Calculated properties

Calculations on the reaction O-SiHCl2* + H2O → O-SiHCl(OH)* + HCl (co-reactant's ligand exchange; following O-H* + SiHCl3 → O-SiHCl2* + HCl; the grafted Si is bonded to one O of the surface) on a-InGaZnO₄ with 6.9 OH/nm² (cell cross-section 1.16 nm² parallel to the surface) with rev-vdW-DF2//r2SCAN+rVV10 (remark: not checked against measurements; one patch of a glass that a learned potential made) yield a precursor-state adsorption energy before reaction (negative = bound) of -0.74 eV, a reaction energy from separated reactants to separated products of -0.15 eV, a reaction energy at the most stable site found, from separated reactants to separated products of -0.36 eV, an E(adsorbed products) − E(separated reactants), before desorption of -0.22 eV and a desorption energy of the gaseous product of 0.07 eV.
With HSE06-D3(BJ)//r2SCAN+rVV10, we obtain for the reaction O-H* + Ru(EtCp)2 → O-Ru(EtCp)* + EtCpH (Ru(EtCp)2 = bis(ethylcyclopentadienyl)ruthenium) at a full inhibitor layer of ethanol (bound by EtOH + OH* → C2H5O* + H2O; 5.9 per nm²) on a-HfO₂ (6.7 OH/nm²) (cell footprint 1.19 nm²) (remark: not checked against measurements; from a constrained structure, not a true saddle; one patch of a glass that a learned potential made) a ΔETS (vs. separated reactants) of 6.39 eV, a reaction barrier from the adsorbed state of 7.26 eV and a TS energy on the inhibited surface relative to that on the uninhibited surface, each at its best site of 5.67 eV.
Calculations on the Mn(Ga)–Hᵢ center in GaN (gallium(III) nitride) (charge 0, C3v symmetry, local vibrational mode: the highest of 3, mainly a stretch of N-H) with DFT-r2SCAN yield a harmonic frequency ω of 3399 cm^-1, a wavenumber ν̃ in the harmonic approximation for ²H on the defect's H site of 2473 cm^-1 and a harmonic frequency ω with nitrogen-15 substituted for one nitrogen-14 atom at a distance of 1.02 Å from the defect's hydrogen of 3392 cm^-1.
With HSE06 ΔSCF on r2SCAN geometries, we obtain for the point defect Ti(Sn) in rutile stannic oxide (P4₂/mnm) (charge 0, atom: Sn with 6 O at 2.05 to 2.09 Å, 3.2 Å from the defect) (remark: such values missed their lab check, which had only other elements) a binding-energy shift of the Sn 3d photoemission peak from its position in the defect-free material of 0.04 eV.
With DFT-r2SCAN, we obtain for an O atom (bonded to 1 In and 3 Zn at 1.89 to 2.22 Å) in In-Ga-Zn oxide (amorphous, 1:3:6 metal atomic ratio) (pristine, quenched model 3) (remark: such values missed their lab check; a learned potential made the glass) a ¹⁷O C_Q of 1.91 MHz and an EFG asymmetry parameter η of 0.41.
With DFT-PBEsol, we obtain for sulfur substituting for aluminum at the metastable Σ5 (310)[001] symmetric tilt GB in θ-CuAl₂ (Γ = 1/0.91 atoms/nm²) (remark: not checked against measurements) a Rice-Wang embrittlement energy per solute atom, signed negative for embrittlers and positive for cohesion enhancers, solute not redistributed after cleavage of 0.19 eV.
Calculations on MoOCl4 adsorbed on bare NiSi(010), in the setting Pnma, whose b is the shortest axis (1.13 nm² cell, gas at 10 Pa) with transition-state theory on optB88-vdW//r2SCAN+rVV10 (remark: not checked against measurements; the slab has a lower form) yield a log10 of the equilibrium fractional coverage of the molecular (non-dissociated) precursor state at 250 °C, ignoring its reactions of 0.0.
With HSE06 on r2SCAN geometries, we obtain for an O atom (bonded to 2 In and 1 Ga; 3.24 Å from the defect) at an O vacancy (charge 0; the missing O was bonded to 1 In, 1 Ga and 1 Zn; nearest metals Ga at 1.4 Å, In at 1.8 Å, Zn at 2.0 Å, In at 3.6 Å and In at 3.8 Å) in amorphous In-Ga-Zn oxide (In:Ga:Zn = 2:1:1) (remark: such values missed their lab check; a learned potential made the glass) a ¹⁷O C_Q of 5.07 MHz.
Calculations on sulfur at the Σ9 (221)[11̄0] symmetric tilt grain boundary in fcc iridium (Γ = 1/0.89 atoms/nm²) with RPBE (remark: the same calculation in r2SCAN missed its lab check) yield a segregation energy at the preferred site with respect to the substitutional position in bulk Ir (negative = exothermic) of -1.37 eV.
With LAK on r2SCAN geometries, we obtain for 1.56 at.% Pb-substituted Ge (Fd-3m, impurity density 6.8×10²⁰ cm⁻³) (periodic arrangement of neutral dopant atoms, undoped bulk r2SCAN cell dimensions, without spin-orbit coupling, E_CBM evaluated at L) (remark: not checked against measurements) a Γ-valley offset from the conduction band edge in the undoped material of 0.032 eV, a dopant-induced change in the offset of the zone-center conduction valley from the band edge of 0.005 eV, an energy of the Δ valley (0.81 of the way from Γ to X) above the conduction band minimum in the undoped host of 0.301 eV and a doping-induced change in the Δ-valley energy (k = 0.81 ΓX) relative to the conduction band edge of -0.001 eV.
Calculations on an O atom (bonded to 3 Zn; to 4 Zn without the defect; 3.41 Å from the defect) at an O vacancy holding one H (charge +1; as H on metal; the missing O was bonded to 1 Ga and 3 Zn; nearest metals Ga at 1.8 Å, Zn at 1.9 Å, Zn at 2.4 Å, Zn at 3.0 Å and Zn at 3.2 Å) in amorphous Ga-Zn oxide (Ga:Zn = 1:2) with HSE06 on r2SCAN geometries (remark: such values missed their lab check; a learned potential made the glass; the sign means little, as η is near 1) yield a ¹⁷O C_Q of 3.45 MHz.
Calculations on A15 triniobium aluminide (Pm3̄n) (r2SCAN-relaxed structure) with r2SCAN + Boltzmann transport with a constant mean free path (remark: this method missed its lab check; the lattice has imaginary phonons at 295 K in one or more functionals) yield an apparent carrier concentration from the magnitude of the mean Hall coefficient at 295 K of 4.47 ×10²² cm⁻³ and a Hall-effect mobility at 295 K per nm of carrier mean free path of 1.85 cm²/Vs.
Calculations on the reaction N-H* + TiI4 → N-TiI3* + HI on amorphous Si3N4 with 4.3 NH2 and 4.3 NH per nm² (1.16 nm² cell) with HSE06-D3(BJ)//r2SCAN+rVV10 (remark: not checked against measurements; its edge-sharing tetrahedra may be unusually reactive; one patch of a glass that a learned potential made; other bonds change too; the slab has a lower form) yield a reaction energy from the separated reactants to the separated products of -0.95 eV.
With rev-vdW-DF2, we obtain for an adlayer of atomic Pt on Si-terminated PtSi(011) (axes b < a < c) (1.58 nm² cell) (remark: the surface itself rearranges; at best metastable in rev-vdW-DF2; lies above a mixture of thinner and denser layers in rev-vdW-DF2) a WF at 5.1 per nm² of 5.22 eV and an adsorbate Bader charge, averaged over the adlayer, at 5.1 adsorbates/nm² of -0.59 e.
Calculations on Ge–H bond scission by OH⁻(aq) in the GeH(GeH₃)₂-H cluster model of germanium (1 further explicit water, etchant at 1 mol/L, direct path with no adduct) with PBE0-D3(BJ)/SMD//B3LYP-D4 (remark: this method missed its lab check; with so few waters the separated reactants lie too high, so the etchant seems too reactive; ωB97M-V's barriers for Ge and SiGe are far above those from measured etch rates) yield a ΔG‡ at 25 °C (maximum rise in G from the reactants or any prior minimum) of 101.2 kJ mol⁻¹ and a log10 of the per-bond transition state theory rate in s⁻¹ at 25 °C in 1 M etchant of -4.9.
Calculations on the band of the Si-O stretch of OH bonded to Si (mixed with the motion of the slab's own bonds; the 2nd highest in wavenumber of 3 such; one mode per cell) at the reacting site after the step O-H* + Si(nPr)(OMe)3 → O-Si(nPr)(OMe)2* + MeOH on hydroxylated (101) face of α-cristobalite SiO₂ with 4.9 OH nm⁻² present as single silanols (cell covering 1.6 square nanometres) with DFT-PBEsol (remark: not checked against measurements; the product may have lower forms) yield an out-of-plane IR intensity per cell of 160 km/mol.
Calculations on TiCl₄ over Mo(110) half covered by a (2×1) O adlayer in threefold hollows (undissociated, 0.89 molecules/nm²) with r2SCAN+rVV10 (remark: partly dissociated, with a bond stretched by over 18%; at best metastable, as a reacted form is lower in r2SCAN+rVV10) yield a total Bader charge summed over the adsorbate atoms, net of nuclear charge of -0.14 e and an adsorbate-induced work function change of 0.38 eV.
With DFT-PBEsol, we obtain for monolayer GeSe (SnS type) (at +4% strain along the armchair axis with the other axis held, uniform polarization reversal at fixed lattice) (remark: not checked against measurements) a polarisation switching barrier of 84.87 meV per 4-atom cell.
With DFT-r2SCAN, we obtain for the point defect Pb(Hf) in HfZrO₄ (HZO) (P1̄) (ordered phase of the alloy) a lead Bader net charge at a total defect charge of 0 of 2.23 e and a lead Bader net charge at a total defect charge of -2 of 1.43 e.
Calculations on an O atom (of a hydroxyl; neighbours In at 2.12 Å (which has 6 O), In at 2.25 Å (4 O), In at 2.43 Å (6 O); H at 0.969 Å; 0.97 Å from the defect) at interstitial H (charge -1; as a hydroxyl; nearest metals Ga at 2.7 Å, In at 2.7 Å, In at 2.8 Å, In at 2.9 Å and In at 3.1 Å) in In-Ga-Zn oxide (amorphous, 2:2:1 metal atomic ratio) with LAK on r2SCAN geometries (remark: such values missed their lab check; a learned potential made the glass; metals trap two of the electrons, and in HSE06 such forms are almost never as stable as charge +1) yield a ¹⁷O C_Q of -6.47 MHz and an EFG asymmetry parameter η of 0.29.
With ωB97M-V//ωB97X-D3(BJ), we obtain for dissociative electron ionisation of an isolated SiHClBr molecule giving neutral SiHBr, Cl⁺ and 2 outgoing electrons (remark: not checked against measurements) a thermochemical threshold Eth(0 K) of 16.22 eV.
With HSE06 on r2SCAN geometries, we obtain for an In atom (bonded to 5 O and 1 H; to 6 O without the defect; 2.33 Å from the defect) at an O vacancy holding one H (charge +1; as H on metal; the missing O was bonded to 2 In and 2 Zn; nearest metals Zn at 1.7 Å, In at 2.5 Å, In at 2.7 Å, Zn at 2.8 Å and Ga at 3.1 Å) in In-Ga-Zn oxide (amorphous, 5:1:3 metal atomic ratio) (remark: such values missed their lab check, which had only other elements; a learned potential made the glass; includes a lasting rearrangement of the glass; the sign means little, as η is near 1) a ¹¹⁵In NQCC (C_Q) of -225 MHz.
Calculations on Al₀.₆₇Sc₀.₃₃N:Zn (rock salt, 18.8 cation% Zn, 6.25% of N sites vacant for charge compensation) (0 GPa, Al₂₃Sc₁₆Zn₉N₄₅ quasirandom supercell, single configuration) with DFT-r2SCAN (remark: not checked against measurements) yield a lattice parameter a of 4.277 Å.
Calculations on HBr adsorbate on a bare α-Al₂O₃(0001) slab (coverage 0.73 per nm², reacted: split into Br (on Al) and H (on O), 1 Br-H bond opened) with r2SCAN+rVV10 yield a net Bader charge on the adsorbate's original atoms of -0.21 e and a shift in the local vacuum level above the surface upon adsorption of 0.65 eV.
Calculations on a surface Mg atom (bonded to 5 O, and to Cl of the adsorbate; 0.1 Å above the adsorbate-free surface's top heavy atom; one of 3 alike) beside intact adsorbed BCl3 on clean MgO(100) slab (adsorbate coverage of 0.71 per nm²) with r2SCAN on r2SCAN+rVV10 geometries (remark: a bond of the surface opens) yield a Bader atomic charge q(Mg) in the electronic ground state of 1.68 e, a Bader charge on core-ionised Mg, counting the hole's positive charge of 2.26 e and a max–min spread in initial-state Mg 2p3/2 chemical shifts among like atoms of 0.25 eV.
Calculations on an O atom (bonded to 1 In and 3 Zn; 2.46 Å from the defect) at an O vacancy holding two H (charge 0; as two H on metals; the missing O was bonded to 3 In and 1 Zn; nearest metals In at 2.1 Å, Zn at 2.1 Å, In at 2.2 Å, In at 2.6 Å and Zn at 2.9 Å) in amorphous In-Zn oxide (In:Zn = 1:3) with HSE06 on r2SCAN geometries (remark: such values missed their lab check; a learned potential made the glass) yield a ¹⁷O C_Q of 1.75 MHz.
Calculations on the reaction Hf(NEtMe)4 → C12H31HfN4* + H* (by C-H scission; Hf(NEtMe)4 = tetrakis(ethylmethylamido)hafnium) at a full inhibitor layer of (dimethylamino)trimethylsilane (bound by SiMe3(NMe2) → SiC5H14N* + ½ H2; 1.9 per nm²), less one molecule per cell, on clean (0001) surface of ruthenium (at a gas pressure of 10 Pa, in a 1.57 nm² simulation cell) with transition-state theory on rev-vdW-DF2//r2SCAN+rVV10 (remark: not checked against measurements; an unconfirmed saddle; the inhibitors move aside, over an unknown barrier; with estimated vibrations) yield an Arrhenius activation energy of the reaction from the adsorbed state at 250 °C of 0.42 eV, a log10 of the rate constant from the adsorbed state in s⁻¹ at 250 °C of 9.1, a log10(k_rev/s⁻¹) at 250 °C of 5.2 and a log10 of the reaction probability at 250 °C of 0.0.
Calculations on an isolated slab with 6 metal-atom layers built from bulk P21/c Hf₀.₅Zr₀.₅O₂ in the (1̄11) orientation (Hf and Zr in alternate planes, bare, doped with 2 Y for Hf and 1 O vacancy per 44 Å² cell, dopants in the second cation layer) with LDA on r2SCAN+rVV10 geometries (remark: the same calculation in r2SCAN+rVV10 missed its lab check; includes a move of the O vacancy to the surface) yield an E_seg (vs. film center, negative = favorable) of -0.587 eV per Y.
Calculations on Y-Mo co-doped m-ZrO₂ (P21/c), 12.5 cat% Y and 6.25 cat% Mo (0 GPa, Zr₂₆Y₄Mo₂O₆₄ quasirandom supercell, single configuration) with DFT-PBEsol (remark: not checked against measurements) yield an E − E_Pca2_1 of -39.8 meV per formula unit.
With DFT-r2SCAN, we obtain for an O atom (neighbours Ga at 1.87 Å (which has 4 O), Ga at 2.05 Å (5 O), In at 2.10 Å (5 O)) in In-Ga-O in the amorphous phase (In:Ga at. ratio 3:1) (pristine, quenched model 2) (remark: not checked against measurements; a learned potential made the glass) an initial-state O 1s core-level binding energy shift relative to the O average in the defect-free film of 0.07 eV.
With harmonic transition-state theory on RPBE//rev-vdW-DF2, we obtain for CH₃NH₂* decomposition to CH₃* + NH₂* on an Si-terminated IrSi(011) slab with axes labelled so that b < a < c a log₁₀ of the forward rate constant kf (s⁻¹) at 200 °C of -6.6, a log₁₀ of the forward rate constant kf (s⁻¹) at 300 °C of -3.1, a log₁₀ of the forward rate constant kf (s⁻¹) at 400 °C of -0.7, a log₁₀(k_−1/s⁻¹), reverse step, per site with θ = 1 for each reacting adsorbate, T = 300 °C of -11.7 and a log10 of the reactive sticking coefficient at 300 °C of -12.5.
Calculations on an isolated pair of neutral Li and Zr atoms (lowest electronic state found, relative to the separate atoms) with scalar-relativistic r2SCAN (remark: not checked against measurements; r2SCAN's free Zr atom has a configuration that isn't the lowest in CCSD(T)) yield a pair interaction energy at an interatomic distance of 1.2 Å of 13.25 eV, a pair interaction energy at an interatomic distance of 1.3 Å of 8.853 eV, a pair interaction energy at an interatomic distance of 1.4 Å of 6.045 eV, a pair interaction energy at an interatomic distance of 1.5 Å of 4.250 eV, a pair interaction energy at an interatomic distance of 1.6 Å of 3.045 eV and a pair interaction energy at an interatomic distance of 1.8 Å of 1.326 eV.